Computed values

| Compound | Space group | Case | Functional | Remark | Result |
|---|---|---|---|---|---|
| Ta3SiC4 | P-43m | +1.5% shear strain between [001] and [110] | PBE | - | density of states within about 0.2 eV of the Fermi level 0.540 states/eV per atom; energy relative to the unstrained cell 0.822 meV/atom; shear stress 1.329 GPa |
| GaInMn6C2 | P4/mmm | +1.5% biaxial strain in the (001) plane | PBE | - | density of states within about 0.2 eV of the Fermi level 0.895 states/eV per atom; spin polarisation near the Fermi level -35.49 %; largest spin moment on one atom 2.439 μB; energy relative to the unstrained cell 6.961 meV/atom; mean in-plane stress, positive in tension 5.394 GPa |
| K2CuGaCl6 | Fm-3m | - | r²SCAN+D3(BJ) | doubtful | density of states within about 0.2 eV of the Fermi level 0.051 states/eV per atom |
| ZnCuAsF | P3m1 | at 6 GPa | PBE | - | density of states within about 0.2 eV of the Fermi level 0.281 states/eV per atom; mean Fermi velocity 6.306 10⁵ m/s |
| ZrSiCSn | - | 2D sheet | RPBE | - | density of states within about 0.2 eV of the Fermi level 0.984 states/eV per atom |
| W2Ta2TiC5 | Imm2 | - | PBEsol | - | density of states within about 0.2 eV of the Fermi level 0.400 states/eV per atom |
| CrB4 | Immm | +2% biaxial strain in the (010) plane | PBEsol | - | density of states within about 0.2 eV of the Fermi level 0.114 states/eV per atom; energy relative to the unstrained cell 13.56 meV/atom; mean in-plane stress, positive in tension 14.92 GPa |
| RuNiTi2 | P4/mmm | on the lattice of RuNiAl2 | PBEsol | - | density of states within about 0.2 eV of the Fermi level 0.950 states/eV per atom; mean Fermi velocity 3.106 10⁵ m/s |
| MgLi2Sb | P4/mmm | - | PBEsol | - | density of states within about 0.2 eV of the Fermi level 0.213 states/eV per atom; mean Fermi velocity 8.214 10⁵ m/s |
| TaTiC2 | R-3m | on the lattice of HfTaC2 | r2SCAN | - | density of states within about 0.2 eV of the Fermi level 0.313 states/eV per atom; mean Fermi velocity 6.624 10⁵ m/s |
| hcp Tc | - | +2.4% uniaxial strain along [1-100], other dimensions held | PBE | - | density of states within about 0.2 eV of the Fermi level 1.095 states/eV per atom; mean Fermi velocity 4.606 10⁵ m/s; uniaxial stress, positive in tension 10.28 GPa |
| NbHfY2 | Pmm2 | - | PBE | - | density of states within about 0.2 eV of the Fermi level 1.208 states/eV per atom; mean Fermi velocity 2.562 10⁵ m/s |
| W2SiGe | Pmmm | - | TPSS | - | density of states within about 0.2 eV of the Fermi level 0.660 states/eV per atom; mean Fermi velocity 6.363 10⁵ m/s |
| Sn2AgAuLi2 | P-6m2 | +2% biaxial strain in the (0001) plane | RPBE+D3 | - | density of states within about 0.2 eV of the Fermi level 0.292 states/eV per atom; energy relative to the unstrained cell 7.137 meV/atom; mean in-plane stress, positive in tension 2.503 GPa |
| Mo2WC3 | P-6m2 | - | PBE | - | density of states within about 0.2 eV of the Fermi level 0.196 states/eV per atom |
| AlB2-type HfB2 | P6/mmm | +3% uniaxial strain along [0001] | PBEsol | - | density of states within about 0.2 eV of the Fermi level 0.093 states/eV per atom; energy relative to the unstrained cell 10.96 meV/atom; uniaxial stress, positive in tension 12.13 GPa |